DFT results

formula; system; theory; remark; result
a free-standing (111) film of 5 cation layers cut from polar orthorhombic (Pca21) Hf0.5Zr0.5O2; polar axis c, Hf and Zr in alternate planes, with 2 × (O replaced by NH) on each face per 45 Å² cell; one-shot HSE06 on r2SCAN+rVV10 orbitals and geometries; "not checked against measurements; sensitive to the arrangement of H; the k-mesh can miss a band edge"; "electron affinity (from the bulk band edge, polarization's positive face) 0.40 eV; electron affinity (from the bulk band edge, polarization's negative face) 1.89 eV"
m-ZrO2 (-101) slab in vacuum (P21/c, 8 cation layers); bare; one-shot HSE06 on r2SCAN+rVV10 orbitals and geometries; "not checked against measurements; the k-mesh can miss a band edge"; electron affinity (from the bulk band edge, mean of both faces) 2.09 eV
substrate-free HfO2 film with a thickness of 6 cation layers, cut parallel to the (101) plane of the polar Pca21 crystal; polar axis c, with 3 H2O taken up on each face and 1 × (H⁺ taken off on the positive face and H⁺ added on the negative face) per 36 Å² cell; HSE06 on r2SCAN+rVV10 geometries; "not checked against measurements; sensitive to the arrangement of H; the k-mesh can miss a band edge"; "electron affinity (from the bulk band edge, polarization's positive face) 0.06 eV; electron affinity (from the bulk band edge, polarization's negative face) 0.19 eV"
free-standing rutile (P42/mnm) TiO2(100) slab with 6 cation layers; 2×2 cell, with 5 H2O taken up on each face per 54 Å² cell; one-shot HSE06 on r2SCAN+rVV10 orbitals and geometries; "not checked against measurements; some molecules are loosely bound and turn easily; sensitive to the arrangement of H; one-shot gaps come out too wide in this compound; the k-mesh can miss a band edge"; electron affinity (from the bulk band edge, mean of both faces) 3.17 eV